Simulation summary

[PET-OMat-S (machine-learned potential)] NiAg2Cu4 in I4mm, -1.5% biaxial strain in the (001) plane: atomic volume = 13.3 Å^3/atom
[PBE+SOC] Sr2ZrSnO6 in I4/m, +2% biaxial strain in the (110) plane (remark: doubtful): harmonic mean of the directional hole effective masses = 2.005 m₀